MGGAC run on SrGeSe3 (space group C2/m), point defect Ge_Sr^0, calculated in a cell of 30 atoms finished: calculated widest gap near the Fermi level = 1.950 eV, calculated gap between filled and empty levels = 1.950 eV
DFT-HSE06 run on RaO (space group Fm-3m) finished: calculated widest gap near the Fermi level = 3.158 eV, calculated gap between filled and empty levels = 3.158 eV
B1WC run on CsInBr3 (space group P-1), point defect I_Br (site 1 of 3), 1 out of 18 finished: calculated widest gap near the Fermi level = 3.662 eV, calculated gap between filled and empty levels = 3.662 eV
PBE0 run on Rb3AlF6 (space group I4/m), point defect Vac_Rb^0 (8-fold site), calculated in a cell of 30 atoms (remark: doubtful: the run may have ended in a false, metastable or unconverged electronic or spin state) finished: calculated widest gap near the Fermi level = 8.382 eV, calculated gap between filled and empty levels = 0.000 eV, net spin moment of the cell = 0.500 μB, largest spin moment on one atom = 0.133 μB
DFT-HSE06 run on Bi3AsS3 (space group P21/m) finished: calculated widest gap near the Fermi level = 0.855 eV, calculated gap between filled and empty levels = 0.855 eV
DFT-HSE06 run on SrTaNO2 (space group Pm), neutral O vacancy (site 2 of 6), 30-atom cell finished: calculated widest gap near the Fermi level = 0.911 eV, calculated gap between filled and empty levels = 0.789 eV, net spin moment of the cell = 0.000 μB, largest spin moment on one atom = 0.000 μB [experiment: undoped SrTaNO2 (I4/mcm): optical gap = 2.1 eV (powder, diffuse reflectance onset)]
DFT-HSE06 run on Mg2CoWO6 (space group R3), Ni substituting for Mg (site 1 of 2), 1 in 8 finished: calculated widest gap near the Fermi level = 3.525 eV, calculated gap between filled and empty levels = 3.525 eV, net spin moment of the cell = 14 μB, largest spin moment on one atom = 2.662 μB
DFT-HSE06 run on ordered Sn1.5Si1.5N4 (space group C2), point defect Vac_N^0 (site 3 of 4), calculated in a cell of 28 atoms finished: calculated widest gap near the Fermi level = 1.205 eV, calculated gap between filled and empty levels = 0.953 eV, net spin moment of the cell = 1 μB, largest spin moment on one atom = 0.172 μB
DD-PBE0 run on BN (space group F-43m), point defect Cd_B, 1 out of 27 finished: calculated widest gap near the Fermi level = 4.116 eV, calculated gap between filled and empty levels = 0.000 eV, net spin moment of the cell = 1 μB, largest spin moment on one atom = 0.133 μB [experiment: undoped BN (zincblende, F-43m): band gap = 6.4 eV (300 K, indirect)]
DFT-HSE06 run on BaCuN (space group P42/mmc) finished: calculated widest gap near the Fermi level = 0.267 eV, calculated gap between filled and empty levels = 0.267 eV
DD-r²SCANH run on AlSnO3 (space group P-31m), point defect Cd_Al, 1 out of 6 finished: calculated widest gap near the Fermi level = 3.028 eV, calculated gap between filled and empty levels = 0.000 eV, net spin moment of the cell = 1 μB, largest spin moment on one atom = 0.124 μB
DFT-HSE06 run on TlCdF2Cl (space group P4mm), point defect Br_Cl, Br doping level: 25% finished: calculated widest gap near the Fermi level = 3.375 eV, calculated gap between filled and empty levels = 3.375 eV
DFT-HSE06 run on MgGaSnN3 (space group Cc), neutral Ga-on-Mg antisite, 36-atom cell finished: calculated widest gap near the Fermi level = 2.037 eV, calculated gap between filled and empty levels = 0.000 eV
r²SCAN+rVV10 run on stannite-type CuMn2InSe4 finished: calculated widest gap near the Fermi level = 1.201 eV, calculated gap between filled and empty levels = 1.201 eV
DD-RSH-CAM run on KNbO3 (space group P4mm), point defect Eu_K, 1 out of 6 (remark: doubtful) finished: calculated widest gap near the Fermi level = 2.373 eV, net spin moment of the cell = 6.75 μB, largest spin moment on one atom = 6.961 μB
DFT (LDA) run on ordered Mg0.5Hg0.5Se0.5Te0.5 (space group Pmm2), point defect Te_Se^0, calculated in a cell of 32 atoms finished: calculated widest gap near the Fermi level = 0.351 eV, calculated gap between filled and empty levels = 0.351 eV
GW (G0W0@r²SCAN) run on ordered Cd0.5Zn0.5S0.875Te0.125 (space group Pm), point defect Te_Cd^0 (site 4 of 4), calculated in a cell of 32 atoms finished: calculated widest gap near the Fermi level = 1.594 eV, calculated gap between filled and empty levels = 1.594 eV
HISS run on orthorhombic Ba2SiO4 (space group Pnma), S substituting for O (site 2 of 3), 1 in 16 finished: calculated widest gap near the Fermi level = 6.454 eV, calculated gap between filled and empty levels = 6.454 eV
DFT-PBEsol run on AgIn5S4Se4 (space group P-42m), point defect Zn_In (next to 2 S and 2 Se), 1 out of 10 finished: calculated widest gap near the Fermi level = 0.273 eV, calculated gap between filled and empty levels = 0.000 eV
HSEsol run on SrRuFeO6 (space group P312) finished: calculated widest gap near the Fermi level = 1.676 eV, calculated gap between filled and empty levels = 1.676 eV, largest spin moment on one atom = 2.734 μB
CAM-B3LYP run on CsKAgSb (space group P21/m), point defect Sb_i^0, calculated in a cell of 32 atoms (remark: doubtful) finished: calculated widest gap near the Fermi level = 2.822 eV, calculated gap between filled and empty levels = 2.822 eV
DFT-HSE06 run on Sc2InN3 (space group P2/m), Hg substituting for In, 1 in 4 finished: calculated widest gap near the Fermi level = 0.863 eV, calculated gap between filled and empty levels = 0.000 eV, net spin moment of the cell = 1 μB, largest spin moment on one atom = 0.254 μB
LAK run on LaYTl2S4 (space group P2/m), point defect La_Tl^0 (site 1 of 2), calculated in a cell of 32 atoms finished: calculated widest gap near the Fermi level = 1.554 eV, calculated gap between filled and empty levels = 0.000 eV
DFT-HSE06 run on Mg3Cd3Hg9P2Te13 (space group P1), far configuration finished: calculated widest gap near the Fermi level = 0.600 eV, calculated gap between filled and empty levels = 0.000 eV